{"compound": "one S atom on free-standing graphene with an N-substituted divacancy (4 rim atoms replaced)", "system": "where it lands", "method": "rev-vdW-DF2 on r2SCAN+rVV10 geometries", "remark": "the spin state depends on the k-mesh", "total m_spin [Bohr magnetons]": 0.29}
{"compound": "HfSiO4", "space_group": "I41/amd", "system": "F on O's site next to interstitial H, charge +1, spin 1/2, about C1 symmetry, nucleus: O with 1 Si at 1.60 Å and 2 Hf at 2.20 to 2.24 Å, 2.61 Å from the atom with the most spin", "method": "DFT-HSE06", "remark": "this charge is never the stable one", "local p-channel spin population (PAW-sphere projection) [electrons]": 0.016}
{"compound": "B3 AlAs", "system": "antisite Al on the As sublattice, net spin 1 μB at charge -1 and 0 μB at charge -2", "method": "DD-r2SCAN", "remark": "the carrier changes its orbital on the way; such barriers missed their lab check, and real ones can be far lower", "classical thermal barrier for electron capture from the 1D configuration-coordinate model, starting charge state -1 [eV]": 0.09, "Marcus barrier for conduction-band electron capture by the -1 charge state [eV]": 0.09, "hole capture barrier from Marcus theory (initial charge state -2) [eV]": 1.98}
{"compound": "O2 Ru1", "space_group": "P4₂/mnm, No. 136", "system": "rutile-type structure, in shear on (110) along [001], other stresses relaxed", "method": "DFT-r2SCAN", "remark": "run without spin, though a magnetic state lies lower at the highest stress; past the first instability in r2SCAN", "ΔV/V0 at shear strain γ = 28% [%]": 1.2, "ΔV/V0 at shear strain γ = 28.9% [%]": 1.5}
{"compound": "a-InZnO (In:Zn = 1:1)", "system": "Zn atom (bonded to 4 O; 3.23 Å from the defect) at an O vacancy with one H 2.2 Å away (charge -1; as H on metal; the missing O was bonded to 2 In and 1 Zn; the metals nearest to the vacant site are In at 1.6 Å, In at 1.8 Å, Zn at 2.3 Å, In at 3.2 Å and In at 3.3 Å)", "method": "HSE06 on r2SCAN geometries", "remark": "such values missed their lab check; a learned potential made the glass; the structure isn't a minimum in HSE06; it may ionize in a larger cell; metals trap two of the electrons, and in HSE06 such forms are almost never as stable as charge +1", "C_Q(⁶⁷Zn) [MHz]": 29.7}
{"compound": "a-InGaO (In:Ga = 1:2)", "system": "Ga atom (bonded to 4 O; 3.84 Å from the defect) at an O vacancy holding one H (charge +1; as H on metal; the missing O was bonded to 1 In and 2 Ga; nearest metals Ga at 1.8 Å, Ga at 1.9 Å, In at 2.1 Å, Ga at 3.0 Å and Ga at 3.3 Å)", "method": "LAK on r2SCAN geometries", "remark": "such values missed their lab check; a learned potential made the glass", "⁷¹Ga C_Q [MHz]": -17.3}
{"compound": "zircon (ZrSiO₄)", "system": "Pb-for-Zr substitution", "method": "DFT-HSE06", "r_min(Pb–O), charge state q = 0 [angstrom]": 2.16, "distance of the Pb atom from the lattice site, charge 0 [angstrom]": 0.00, "r_min(Pb–O), charge state q = -1 [angstrom]": 2.25, "distance of the Pb atom from the lattice site, charge -1 [angstrom]": 0.00, "r_min(Pb–O), charge state q = -2 [angstrom]": 2.34, "distance of the Pb atom from the lattice site, charge -2 [angstrom]": 0.00}
{"compound": "gas-phase dissociative ionization e⁻ + Sb(SiMe3)Cl2 → SbCl2 + SiMe3⁺ + 2 e⁻", "method": "PBE0-D3(BJ)//ωB97X-D3(BJ)", "remark": "not checked against measurements", "thermodynamic threshold energy at 0 K [eV]": 8.76}
{"compound": "Al2 Sc1", "space_group": "Fd3̄m, No. 227", "system": "freestanding (111) thin film (t = 0.65 nm), 5 atomic layers, both faces Al-terminated and cut 1.64 Å above the next Sc layer, 300 K, current along [10-1], by projection on atomic spheres", "method": "DFT-r2SCAN", "remark": "very sensitive to the Fermi level", "relative contribution of atomic layer 1 from the top (aluminum) to the ballistic conductance [%]": 12.8, "relative contribution of atomic layer 2 from the top (scandium) to the ballistic conductance [%]": 36.9, "relative contribution of atomic layer 3 from the top (aluminum) to the ballistic conductance [%]": 0.6}
{"compound": "Al1 Mo3", "space_group": "Pm3̄n, No. 223", "system": "freestanding nanowire (growth direction [110], diameter 0.44 nm), 7 atoms per repeat, as Al2Mo5", "method": "RPBE on rescaled r2SCAN geometries", "remark": "functionals differ widely on its moments", "smearing-broadened DOS(EF) for an in-gap Fermi level [states/(eV atom)]": 0.435}
{"compound": "reaction in water in which ClO⁻ oxidizes the Ge-H bond of GeH₂(SiH₃)-H (a molecular model of SiGe)", "system": "3 further explicit waters, etchant at 1 mol/L, one-step oxidation", "method": "PBE0-D3(BJ)/SMD//B3LYP-D4", "remark": "this method missed its lab check; B3LYP-D4 and ωB97M-V disagree, so the saddle may be misplaced; only the oxidant's O transfer was searched, and its Cl transfer may be much faster; ωB97M-V's barriers for Ge and SiGe are far above those from measured etch rates", "free energy of activation ΔG_act (25 °C, max. rise from reactants or any prior minimum) [kJ mol⁻¹]": 104.9, "log10 of the Eyring rate constant per bond (s⁻¹) at 25 °C and 1 M etchant": -5.6}
{"compound": "Ni(iPr-dad)2 adsorbed on Al-terminated Ni2Al3(10-11)", "system": "iPr-dad: 1,4-diisopropyl-1,4-diazabutadiene", "method": "optB88-vdW//rev-vdW-DF2", "remark": "the same calculation in rev-vdW-DF2 missed its lab check", "energy of adsorption (negative = exothermic) [eV]": -2.77, "formation energy (reference phases: Ni(s), CH₄(g), NH₃(g), H₂(g)) [eV]": 12.64}
{"compound": "bare Cu(111)", "system": "Sn atom (in C6H18N3Sn; bonded to 3 N, and to 3 Cu of the surface) of reacted Sn(NMe2)4 (split into C6H18N3Sn (on Cu) and C2H6N (on Cu)), coverage 0.67 per nm²", "method": "r2SCAN on r2SCAN+rVV10 geometries", "remark": "other products may be lower", "atoms-in-molecules (AIM) charge on Sn in the ground state [e]": 1.45, "net Bader charge of the core-ionized tin atom, core-hole charge included [e]": 1.52, "Bader electron gain ΔN of the adsorbate in response to core ionization (overestimates the transferred charge)": 0.83}
{"compound": "aqueous-phase scission of the silicon–germanium bond in SiH₂(GeH₃)-GeH₃ (a molecular model for SiGe) by the F⁻ ion", "system": "2 further explicit waters, etchant at 1 mol/L, associative path", "method": "ωB97M-V/SMD//B3LYP-D4", "remark": "this method missed its lab check; no saddle was found, so a constrained structure stands in for it; a structure keeps a stray imaginary mode", "ΔE‡_elec (separated reactants → TS3, Si–O bond formation) [kJ mol⁻¹]": 7.0}
{"compound": "hydroxylated (101) face of α-cristobalite SiO₂ with 4.9 OH nm⁻² present as single silanols", "system": "band of the bend of OH bonded to Si (mixed with the Si-O stretch of OH bonded to Si; the 2nd highest in wavenumber of 3 such; one mode per cell) at the reacting site before the step Sn-O-H* + HfCl4 → Sn-O-HfCl3* + HCl (earlier: SnCl4 binds at O-H and loses Cl as HCl, then H2O replaces the grafted group's Cl with OH, releasing HCl (three times)), 1.6 nm² cell", "method": "rev-vdW-DF2", "remark": "not checked against measurements", "infrared intensity per cell for polarization perpendicular to the surface [km/mol]": 6.1}
{"compound": "germanium at the coincidence-lattice interface between Mo(110) and the Si-terminated (111) face of cubic 3C-SiC", "system": "one solute atom per 0.84 nm², matched at 6:5 surface cells, rotated by 19.5°, SiC strained by 2.3% and 0.2%", "method": "RPBE", "remark": "the same calculation in r2SCAN missed its lab check; an idealized interface, with no sites tried inside the SiC", "Rice-Wang change in work of separation per solute atom, solute on the Mo fracture surface (negative if embrittling) [eV]": -1.52}
{"compound": "AlN(10-10), with one NH2 on each top Al and one H on each top N", "system": "band of the scissor of NH2 bonded to Al (mixed with the scissor of NH2 bonded to Hf; 4 modes per cell) at the reacting site before the step N-H* + N-Hf(NH2)3* → (N)2Hf(NH2)2* + NH3 (earlier: HfCl4 binds at N-H and loses Cl as HCl, then NH3 replaces the grafted group's Cl with NH2, releasing HCl (three times)), 0.9 nm² cell", "method": "DFT-PBEsol", "remark": "another conformer than in r2SCAN+rVV10", "ω_harm (intensity-weighted mean) [cm^-1]": 1495}
{"compound": "molybdenite (MoS₂)", "space_group": "P6₃/mmc, No. 194", "system": "N-P pair (N_{S}–P_{S}), 2H polytype, at the measured lattice, charge 0, C3v symmetry, local vibrational mode: the 2nd highest of 2", "method": "DFT-r2SCAN", "remark": "the structure may be metastable in r2SCAN", "fraction of the mode's kinetic energy localized on the defect's N atom": 0.70, "fraction of the mode's kinetic energy localized on the defect's P atom": 0.08, "squared amplitude of the normalized mass-weighted eigenvector on a Mo atom 2.00 Å from the defect N, largest of 3 such values": 0.05, "mode KE fraction on one Mo at 2.00 Å from defect N (2nd highest of 3 values)": 0.05, "kinetic energy fraction of the mode localised on the 3rd largest contributor of the 3 Mo neighbours at 2.00 Å from the defect N": 0.05, "angle between the c axis and the displacement of the defect N atom [°]": 1}
{"compound": "wurtzite GaN", "space_group": "P6₃mc, No. 186", "system": "In-vacancy pair (In_{Ga}–v_{Ga}), net spin 3 μB at charge 0 and 2 μB at charge -1", "method": "HSE06 + one-dimensional multiphonon theory", "remark": "the spin is unsure; the carrier changes its orbital on the way; from an extrapolated curve; other routes probably dominate; such values missed their lab check badly, and real capture can be far faster", "σp(T = 300 K) for direct multiphonon capture of a hole at a defect of charge -1 [cm²]": 4.5e-18, "σp(T = 150 K) for direct multiphonon capture of a hole at a defect of charge -1 [cm²]": 3.4e-18, "σp(T = 450 K) for direct multiphonon capture of a hole at a defect of charge -1 [cm²]": 9.1e-18, "Cp (300 K, direct multiphonon capture, defect charge q = -1 before capture) [cm³/s]": 4.6e-11, "activation energy of the hole capture cross section near 300 K for charge state -1 [eV]": 0.03}
{"compound": "amorphous In-Ga-Zn-O (In:Ga:Zn = 5:1:6)", "system": "Zn atom (bonded to 5 O; 3.93 Å from the defect) at interstitial H (charge -1; as a hydroxyl; nearest metals Zn at 2.6 Å, In at 2.7 Å, Ga at 2.8 Å, Zn at 2.8 Å and In at 2.8 Å)", "method": "DFT-r2SCAN", "remark": "such values missed their lab check; a learned potential made the glass; it may ionize in a larger cell; metals trap two of the electrons, and in HSE06 such forms are almost never as stable as charge +1", "C_Q(⁶⁷Zn) [MHz]": -10.7, "ηQ": 0.57}
{"compound": "O vacancy near the interface of SiO₂ on Si₀.₇₅Ge₀.₂₅(001) strained to Si", "system": "2.0 Å into the amorphous SiO2 from interface 1, total charge 0, reaction: Si-Si + NH3 → Si-NH2 + H-Si", "method": "r2SCAN + harmonic transition-state theory", "remark": "one path at one site in one model; an end point may not be fully relaxed; may include a change elsewhere in the stack; more than one step, with one saddle converged; only H's modes are counted, with one too many at the saddle; no tunnelling; not checked against measurements", "forward H/D kinetic isotope effect at 125 °C": 1.7, "forward H/D kinetic isotope effect at 400 °C": 1.3}
{"compound": "aqueous cleavage of the Si-O bond of Si-OH at a corner of the cage Si4O6, whose other corners bear H (a cluster model of SiO2) by water (helped by H3PO4)", "system": "3 further explicit waters, etchant at 1 mol/L, associative path", "method": "ωB97M-V/SMD//B3LYP-D4", "remark": "this method missed its lab check; a structure keeps a stray imaginary mode", "relative electronic energy of TS2 (2 H transfers, separated reactants as zero) [kJ mol⁻¹]": -1.5, "electronic energy change on forming the second intermediate (an adduct) from the isolated reactants [kJ mol⁻¹]": -8.7}
{"compound": "reaction Al(N(CH3)2)3* + ZrCpCl3* → Al(N(CH3)2)3Cl* + ZrCpCl2* on Al-terminated D023-ZrAl3(110)", "method": "harmonic transition-state theory on rev-vdW-DF2", "remark": "this method missed its lab check on barriers", "log10 of the forward reaction rate per site in s⁻¹ at unit coverages and 200 °C": 0.0, "log10 of the forward reaction rate per site in s⁻¹ at unit coverages and 300 °C": 2.1, "log10 of the forward reaction rate per site in s⁻¹ at unit coverages and 400 °C": 3.7, "common logarithm of the rate constant of the back reaction in s⁻¹ per site, at 300 °C and unit coverages": 2.6}
{"compound": "bare Ta(110) slab", "system": "F atom (in FS; bonded to S) of reacted SF6 (split into FS (on Ta) and 5 × F (on Ta)), coverage 0.81 per nm²", "method": "r2SCAN on r2SCAN+rVV10 geometries", "remark": "other products may be lower", "atoms-in-molecules (AIM) charge on F in the ground state [e]": -0.61, "net Bader charge of the core-ionized fluorine atom, core-hole charge included [e]": -0.01, "Bader electron gain ΔN of the adsorbate in response to core ionization (overestimates the transferred charge)": 0.82}
{"compound": "(010)-oriented YF₃ surface", "system": "reaction Y* + F* + SiBr4(g) → YBr* + SiFBr3(g) at a top Y atom (originally bonded to 8 F), 1.66 nm² cell", "method": "ωB97M-V//r2SCAN+rVV10", "remark": "not checked against measurements", "ligand uptake energy (negative = exothermic) [eV]": -0.50}
{"compound": "one Xe atom on free-standing monolayer h-BN with a 13-atom hole (the three rings about one B) whose 9 rim atoms each carry one H", "method": "RPBE-D3(0) on r2SCAN+rVV10 geometries", "remark": "r2SCAN+rVV10 missed its lab check on the few such cases measured; partly strain, at r2SCAN+rVV10's lattice constant; only a gas that has settled in a well meets a barrier", "energy at the top of the permeation barrier, measured from the gas-phase level [eV]": -0.143}
{"compound": "monoclinic Ga₂O₃", "system": "Fe-H pair (Fe_{Ga}–Hᵢ), on the Ga site with 6 O neighbours at a mean 2.00 Å, net spin 5 μB at charge +1 and 4 μB at charge 0, in a metastable form at charge +1", "method": "DFT-r2SCAN", "remark": "this method missed its lab check", "(+/0) thermodynamic transition level above the valence band edge [eV]": 2.51, "(+/0) thermodynamic transition level below the conduction band edge [eV]": 0.51}
{"compound": "transition state of the gas-phase oxidative addition Ir(EtCp)(CO) + SiH4 → IrH(EtCp)(SiH3)(CO)", "system": "triplet path", "method": "ωB97X-D3(BJ)", "Si···H separation in the bond undergoing cleavage [angstrom]": 1.57, "MBO of the breaking Si–H bond": 0.73, "forming Ir–Si bond length [angstrom]": 2.69, "Mayer bond order between the bond-forming Ir and Si atoms": 0.39, "forming Ir–H bond length [angstrom]": 1.87, "Mayer bond order between the bond-forming Ir and H atoms": 0.23}
{"compound": "amino-functionalized (001) facet of monoclinic-phase HfO₂, carrying 3.8 NH₂ bridges and 3.8 OH bridges per nm²", "system": "surface Hf atom (bonded to 5 O and N, and to N of the adsorbate; 1.1 Å below the adsorbate-free surface's top heavy atom) beside intact adsorbed Hf(NMe2)4, coverage 0.95 per nm²", "method": "HSE06 ΔSCF on r2SCAN+rVV10 geometries", "remark": "its lab check passed, but had no case like this; the surface is metastable, as it has a lower form; its calibration, in a metal, may not carry over; at best metastable, as a reacted form is lower; less sure, as electrons probably drifted into a level that the hole pulls down; less sure for a transition metal in a compound", "EB(Hf 4f7/2) (adsorbate-free surface E_vac = 0, calibrated to one experimental line) [eV]": 20.74}
{"compound": "W_i in amorphous GeSe", "system": "charge +1, mean over cells", "method": "DFT-r2SCAN", "remark": "a learned potential made the glass", "Bader atomic charge of W at the migration starting point [e]": 1.01, "net magnetic moment (spin) before the hop [Bohr magnetons]": 1, "distance from W to its nearest atom at the start of migration [angstrom]": 2.49, "elastic strain energy of the glass network at the start of migration [eV]": 2.46}
{"compound": "breakdown of CCHCHCHCCHCHC already adsorbed on platinum (111) into CHCHCCHCHC* and CHC*", "method": "harmonic transition-state theory on RPBE//rev-vdW-DF2", "decadic logarithm of the forward rate coefficient in s⁻¹ at 200 °C": 1.9, "decadic logarithm of the forward rate coefficient in s⁻¹ at 300 °C": 4.0, "decadic logarithm of the forward rate coefficient in s⁻¹ at 400 °C": 5.4, "common logarithm of the rate constant of the back reaction in s⁻¹ per site, at 300 °C and unit coverages": 7.3}
{"compound": "amorphous In-Ga-Zn-O (In:Ga:Zn = 1:4:1)", "system": "Ga atom (bonded to 4 O; 3.55 Å from the defect) at an O vacancy (charge 0; the missing O was bonded to 1 In, 2 Ga and 1 Zn; nearest metals Ga at 1.5 Å, Zn at 1.7 Å, Ga at 2.3 Å, In at 2.3 Å and Ga at 3.5 Å)", "method": "HSE06 on r2SCAN geometries", "remark": "such values missed their lab check; a learned potential made the glass", "⁷¹Ga C_Q [MHz]": 13.8}